Simulation summary

the aqueous cleavage of the Al-As bond of Al(OH)2(H2O)-AsH2 (a cluster model of AlAs) by acid hydrolysis with H3O⁺, 3 further explicit waters, etchant at 1 mol/L, hydrolysis / LC-ωPBE-D3(BJ)/SMD//B3LYP-D4 (remark: this method missed its lab check; the metal has fewer neighbors than in many solids, so may react far more easily than its film; the metal may hold too few waters; ωB97M-V's barriers on metals are below measured ones) / Gibbs free energy barrier at 25 °C (largest rise from the reactants or any preceding minimum) 51.9 kJ/mol / log₁₀(k_TST/s⁻¹) per bond (25 °C, [etchant] = 1 M) 3.7
adsorbate-free Mo(110), band of the symmetric N-C stretch of CH3 bonded to N (one mode per cell) at the reacting site before the step NMe2* + H* → HNMe2 (earlier: HNMe2 dissociates at a bond to H), cell area 1.1 nm² / rev-vdW-DF2 (remark: not checked against measurements) / absolute IR intensity A per cell (E-field perpendicular to the surface) 8.0 km/mol
gas-phase ion-pair formation e⁻ + MgCp(CF3) → Mg(CF3)⁺ + Cp⁻ + e⁻ / r2SCAN-D4//ωB97X-D3(BJ) (remark: not checked against measurements) / thermochemical onset at 0 K 9.35 eV
a single Pt adatom at an A step (with a square microfacet) of Hf(0001) / RPBE (remark: the program warned about an electronic state; the slab's magnetism may be an artefact) / energy change for attachment to the step from the lower terrace, relative to the terrace site -0.365 eV
amorphous Si2N2O terminated with 1.7 NH2, 3.4 OH and 3.4 NH groups per nm², etch step (*N)(*O)2Si(NH2) + HF(g) + NH3(g) → (*N)(*O)2SiF + NH3(g) + NH3(g) (HF replacing NH2, with NH3 as the proton's relay), cleavage of the 1.71 Å bond of the Si initially coordinated by O at 1.63 and 1.64 Å and N at 1.71 and 1.72 Å, cell area 1.18 nm² / HSE06-D3(BJ)//r2SCAN+rVV10 (remark: not checked against measurements; a proton is already shared or passed in the adsorbed state; one patch of a glass that a learned potential made; one site of one small amorphous model; other bonds change too; the surface is metastable, as it has a lower form) / co-adsorption energy of the two reactant molecules (negative if bound) -1.60 eV
β-Si3N4(0001) (6.0 OH/nm², 6.0 NH/nm²), F atom (bonded to W; one of 5 alike) of intact adsorbed WF6, adsorbed at a surface density of 0.67 × 10¹⁴ per cm² / PBEsol ΔSCF on r2SCAN+rVV10 geometries (remark: not checked against measurements; the surface is metastable, as it has a lower form; a bond of the surface opens; less sure, as electrons probably drifted into a level that the hole pulls down) / chemical shift ΔE_b of the fluorine 1s binding energy relative to fluorine bonded to tungsten in WF6 vapour -2.61 eV
hydroxylated (0001) surface of α-Al2O3 with a bridging OH density of 15.3 nm⁻², Hf atom (in a molecule with no bond to the surface; bonded to 4 O) of intact adsorbed Hf(OtBu)4, adsorbed at a surface density of 0.73 × 10¹⁴ per cm² / HSE06 ΔSCF on r2SCAN+rVV10 geometries (remark: its lab check passed, but had no case like this; its calibration, in a metal, may not carry over; less sure for a transition metal in a compound) / binding energy E_b of the hafnium 4f7/2 level with respect to the vacuum level of the surface without adsorbates (calibrated to one measured line) 20.58 eV
zinc-blende GaAs (F-43m), O on As's site next to interstitial H, net spin 1 μB at charge +1 and 0 μB at charge 0, in a metastable form at charge 0 / HISS (remark: one charge is never the lowest (negative U); it has rearranged away from the named sites; one vibration describes it poorly; from an extrapolated curve; such values missed their lab check) / Huang–Rhys factor in charge state +1, starting from the geometry of charge state 0 75
amorphous In-Ga-Zn oxide (In:Ga:Zn = 1:2:1), O atom (bonded to 1 In and 2 Ga at 1.82 to 2.10 Å) (the highest in coupling of 3 such), defect-free, quenched sample 5 / DFT-r2SCAN (remark: such values missed their lab check; a learned potential made the glass) / electric quadrupole coupling constant C_Q of the O-17 nucleus 5.55 MHz / η (EFG) 0.46
adsorbate-free Co(0001), reaction AlMe* → Al* + Me* (further dissociation; following AlMe3 → AlMe2* + Me* and then AlMe2* → AlMe* + Me*; the grafted Al is bonded to three Co of the surface), 0.84 nm² surface cell / r2SCAN+rVV10 / ΔZPE‡ -0.05 eV / change in the calculated reaction energy on including ZPE -0.04 eV
amorphous phase of InGaZnO4, reaction Zn-O + HBr → Zn-Br + H-O of one molecule with one Zn-O bond, 3 typical bonds, averaged / rev-vdW-DF2 on r2SCAN+rVV10 geometries (remark: the same calculation in r2SCAN+rVV10 missed its lab check on reaction energies; a learned potential made the glass; the search is unsure in glasses with a metal; at some sites the attacked bond doesn't fully break; at some sites it includes a lasting rearrangement of the glass) / reaction energy relative to the gas-phase molecule and the pristine glass (negative = exothermic) 1.37 eV
AuAl2 intermetallic (Fm-3m), vacancy-mediated migration of copper, substitutional on the Al site, paired with V_Al / DFT-r2SCAN (remark: not checked against measurements) / binding energy of the solute–vacancy pair (positive values mean binding) 0.07 eV
amorphous SiO2 with 2.1 OSiMe3 and 2.1 OH per nm², surface C atom (bonded to 3 H, and to C of the adsorbate; 1.2 Å above the adsorbate-free surface's top heavy atom) beside reacted benzaldehyde (turned into C8H9O (with CH3 from the slab, on Si)), coverage 0.69 per nm² / r2SCAN ΔSCF on r2SCAN+rVV10 geometries (remark: its lab check passed, but had no case like this; one small patch, and a learned potential made the glass; the surface is metastable, as it has a lower form; other products may be lower) / binding energy E_b of the carbon 1s level with respect to the vacuum level of the surface without adsorbates (calibrated to one measured line) 289.77 eV
(SH + H)/Ge(100)-(2×1) with one pair on every dimer and all pairs oriented alike along the row, band of the skeletal bend at Hf bonded to three N and S (mixed with the skeletal bend at N bonded to two C and Hf; torsion of CH3 bonded to N; one mode per cell) at the reacting site after the step S-H* + Hf(NMe2)4 → S-Hf(NMe2)3* + HNMe2, cell area 1.3 nm² / r2SCAN+rVV10 (remark: the product may have lower forms) / ω_harm 323 cm-1 / harmonic frequency ω of the deuterated analog (D for H) 297 cm-1
tungsten carbide (WC) (P-6m2), freestanding [10-10]-oriented nanowire, 1.49 nm in diameter,, 84 atoms per unit cell, composition W42C42 / PBEsol on rescaled r2SCAN geometries (remark: functionals differ widely on its moments) / electronic density of states at the Fermi energy, N(E_F) 0.456 states/(eV atom)
titanium nitride (TiN) (Fm-3m), vacancy-mediated migration of iridium, Ti-site species + V_Ti pair, chemical-potential range cut off by elemental precipitation or spontaneous vacancies, stability against other compounds not imposed / DFT-r2SCAN (remark: this method missed its lab check; diffusion in real samples may be far faster) / activation energy of diffusion with equilibrium vacancies, Ti-rich 5.63 eV / activation energy of diffusion with equilibrium vacancies, N-rich 3.42 eV